First-principles data

1. Ta5As4 (space group I4/m): PBE computed E_gap 0.00 eV